Simulation summary

Compound; Space group; System; Method; Result
Nb₃Cr₃Ga₂; Pmm2, #25; -; PET-OMat-S (machine-learned potential); "G_VRH 72.19 GPa; isotropic Young's modulus in the Voigt–Reuss–Hill (VRH) scheme 188.2 GPa"
HfZrMo2N4; C2; -; PET-OMat-S (machine-learned potential); "G_VRH 139.2 GPa; isotropic Young's modulus in the Voigt–Reuss–Hill (VRH) scheme 357.6 GPa; max. Γ phonon freq. (computed cell) 630.7 1/cm; total energy with respect to the Pmm2 configuration with 46% unlike-atom pairs -107.7 meV/atom"
Nb₄TiC₂N₃; P6̄m2, #187; -; MACE-MPA-0 (machine-learned potential); "G_VRH 113.3 GPa; isotropic Young's modulus in the Voigt–Reuss–Hill (VRH) scheme 306.1 GPa; c11 546.3 GPa; c12 259.1 GPa; c13 207.2 GPa; c33 629.6 GPa"
TiGe; F4̄3m, #216; with the lattice vectors of PbGe; PBE; "G_VRH 9.27 GPa; isotropic Young's modulus in the Voigt–Reuss–Hill (VRH) scheme 22.76 GPa; c11 25.42 GPa; c12 8.15 GPa; c44 9.72 GPa"